Simulation summary

r2SCAN+SOC run on ordered Ta₄Al₀.₅Ga₀.₅Ge (P422, No. 89), +1.2% (001) biaxial strain finished: density of states within about 0.4 eV of the Fermi level = 0.531 states/eV per atom, mean in-plane stress, positive in tension = 4.670 GPa
TASK run on ordered Mg₀.₅Zn₀.₅S₀.₅Se₀.₅ (R3m, No. 160), under biaxial strain of +3% in the (10-10) plane, other dimensions fixed finished: computed band gap = 3.00 eV
MACE-MPA-0 (machine-learned potential) run on Ca₃Al₄Cd₂ intermetallic (P-62m, No. 189) finished: formation energy = -0.25 eV per atom
optB88-vdW run on MgCN₂ (P6₃/mmc, No. 194) finished: computed band gap = 3.73 eV
HSE12s run on YFe2P2 (I4/mmm) finished: computed band gap = 0.00 eV
r2SCAN run on CaBiBS₄ (C2/m, No. 12) finished: mean electron effective mass = 0.46 electron masses
r2SCAN run on orthorhombic CsPbBr₃, uniaxially strained by +2.4% along [100] finished: lowest optical phonon at the zone centre (negative if imaginary) = 18.82 cm⁻¹, mean electronic relative permittivity = 3.602, long-wavelength refractive index (mean over directions) = 1.898
PET-OMAD-S (machine-learned potential) run on tantalum niobium carbide Ta₅NbC₆ (P-62m, No. 189) (remark: doubtful: the cell and its end members may not have kept one structure) finished: energy of mixing from TaC and NbC in the P-62m structure = -10.77 meV/atom